Computed values

With r2SCAN+rVV10, we obtain for ordered Sr0.5Ca0.5NiBN (P21/m) an E_surf for the lowest-energy termination of the most easily formed face of 0.79 J/m^2 and an electron work function for the energetically most favorable surface orientation and termination of 1.72 eV.
With DFT-r2SCAN, we obtain for SrY11Zn2S10 (C2/m) an E_surf for the lowest-energy termination of the most easily formed face of 1.04 J/m^2.
Calculations on As2BaFeGeMn4 (P4/mmm) with DFT-r2SCAN yield an E_surf for the lowest-energy termination of the most easily formed face of 0.63 J/m^2 and an electron work function for the energetically most favorable surface orientation and termination of 1.36 eV.
With DFT-r2SCAN, we obtain for N6ScSr2W2 (I4/mmm) an E_surf for the lowest-energy termination of the most easily formed face of 0.64 J/m^2 and an electron work function for the energetically most favorable surface orientation and termination of 1.09 eV.
With DFT-r2SCAN, we obtain for BaRu4Ta5 (P4/nmm) an E_surf for the lowest-energy termination of the most easily formed face of 0.14 J/m^2 and an electron work function for the energetically most favorable surface orientation and termination of 2.03 eV.
Calculations on LaNb2O6 (C2/m) with DFT-r2SCAN yield an E_surf for the lowest-energy termination of the most easily formed face of 0.57 J/m^2 and an electron work function for the energetically most favorable surface orientation and termination of 3.51 eV.
Calculations on Ba4AcIn2SnO10 (P4/mmm) with DFT-r2SCAN yield an E_surf for the lowest-energy termination of the most easily formed face of 0.59 J/m^2 and an electron work function for the energetically most favorable surface orientation and termination of 1.42 eV.
With DFT-r2SCAN, we obtain for B5IrMn2 (P-3m1) (element: Ir) an E_surf for the lowest-energy termination of the most easily formed face of 2.48 J/m^2, an electron work function for the energetically most favorable surface orientation and termination of 4.96 eV and an Ir fraction of the lowest-energy surface in top view of 100 %.
With r2SCAN+rVV10, we obtain for BaLa7As6S2 (Pmmm) an E_surf for the lowest-energy termination of the most easily formed face of 0.42 J/m^2 and an electron work function for the energetically most favorable surface orientation and termination of 1.44 eV.
With DFT-r2SCAN, we obtain for PdSi9 (I-4m2) an E_surf for the lowest-energy termination of the most easily formed face of 1.44 J/m^2.
With r2SCAN+rVV10, we obtain for La3OSc (Pm-3m) an E_surf for the lowest-energy termination of the most easily formed face of 1.06 J/m^2 and an electron work function for the energetically most favorable surface orientation and termination of 2.81 eV.
With DFT-r2SCAN, we obtain for B4SiZr3 (P-6m2) (element: Si) an E_surf for the lowest-energy termination of the most easily formed face of 2.69 J/m^2, an electron work function for the energetically most favorable surface orientation and termination of 4.92 eV and a Si fraction of the lowest-energy surface in top view of 78 %.
With DFT-r2SCAN, we obtain for CsPt5SnTe2 (Pmma) an E_surf for the lowest-energy termination of the most easily formed face of 0.26 J/m^2 and an electron work function for the energetically most favorable surface orientation and termination of 0.97 eV.
With DFT-r2SCAN, we obtain for BaHfN7O3Ti7 (I4/mmm) an E_surf for the lowest-energy termination of the most easily formed face of 0.57 J/m^2 and an electron work function for the energetically most favorable surface orientation and termination of 0.89 eV.
Calculations on SrLa2Y9Zn2S10 (P4/nmm) with DFT-r2SCAN yield an E_surf for the lowest-energy termination of the most easily formed face of 0.52 J/m^2 and an electron work function for the energetically most favorable surface orientation and termination of 1.77 eV.
Calculations on RuS3SrTh3 (Pm-3m) with r2SCAN+rVV10 yield an E_surf for the lowest-energy termination of the most easily formed face of 0.72 J/m^2 and an electron work function for the energetically most favorable surface orientation and termination of 2.39 eV.
Calculations on C3CaY2Zr2 (P63/mmc) with DFT-r2SCAN yield an E_surf for the lowest-energy termination of the most easily formed face of 0.89 J/m^2 and an electron work function for the energetically most favorable surface orientation and termination of 3.55 eV.
With r2SCAN+rVV10, we obtain for Gd2IrTe (Pnma) an E_surf for the lowest-energy termination of the most easily formed face of 0.67 J/m^2 and an electron work function for the energetically most favorable surface orientation and termination of 4.39 eV.
Calculations on BaHf6La2N9 (C2/m) with DFT-r2SCAN yield an E_surf for the lowest-energy termination of the most easily formed face of 0.98 J/m^2.
Calculations on Ba2N2O7Ti5 (Fmm2) with DFT-r2SCAN yield an E_surf for the lowest-energy termination of the most easily formed face of 0.46 J/m^2 and an electron work function for the energetically most favorable surface orientation and termination of 0.83 eV.
With DFT-r2SCAN, we obtain for Rb2Sc6Se9 (P-31m) an E_surf for the lowest-energy termination of the most easily formed face of 0.28 J/m^2.
With DFT-r2SCAN, we obtain for tetragonal F4LiY an E_surf for the lowest-energy termination of the most easily formed face of 0.63 J/m^2.
With DFT-r2SCAN, we obtain for Hf4LaN24Sc19 (I4/mmm) an E_surf for the lowest-energy termination of the most easily formed face of 1.02 J/m^2.
Calculations on Ba10Cu3La2N6O6 (Immm) with DFT-r2SCAN yield an E_surf for the lowest-energy termination of the most easily formed face of 0.31 J/m^2 and an electron work function for the energetically most favorable surface orientation and termination of 1.66 eV.
With DFT-r2SCAN, we obtain for IrSi64 (R-3m) an E_surf for the lowest-energy termination of the most easily formed face of 1.18 J/m^2 and an electron work function for the energetically most favorable surface orientation and termination of 4.40 eV.
Calculations on GaNY3 (Pm-3m) with r2SCAN+rVV10 yield an E_surf for the lowest-energy termination of the most easily formed face of 1.13 J/m^2 and an electron work function for the energetically most favorable surface orientation and termination of 2.96 eV.
Calculations on BaPtSi (Cmce) with DFT-r2SCAN yield an E_surf for the lowest-energy termination of the most easily formed face of 0.53 J/m^2 and an electron work function for the energetically most favorable surface orientation and termination of 1.11 eV.
With DFT-r2SCAN, we obtain for C4KO4Ti6 (P21/m) an E_surf for the lowest-energy termination of the most easily formed face of 0.45 J/m^2.
With DFT-r2SCAN, we obtain for Ca3LaO4 (Pm-3m) an E_surf for the lowest-energy termination of the most easily formed face of 0.61 J/m^2 and an electron work function for the energetically most favorable surface orientation and termination of 3.07 eV.
With DFT-r2SCAN, we obtain for Pd9Si2Zn9 (P21/c) (element: Si) an E_surf for the lowest-energy termination of the most easily formed face of 0.44 J/m^2, an electron work function for the energetically most favorable surface orientation and termination of 4.09 eV and a Si fraction of the lowest-energy surface in top view of 88 %.
Calculations on Ba6Hf4Nb4O19 (I4/mmm) with DFT-r2SCAN yield an E_surf for the lowest-energy termination of the most easily formed face of 0.57 J/m^2 and an electron work function for the energetically most favorable surface orientation and termination of 1.31 eV.
Calculations on LaNb2C3 (Immm) with DFT-r2SCAN yield an E_surf for the lowest-energy termination of the most easily formed face of 0.86 J/m^2.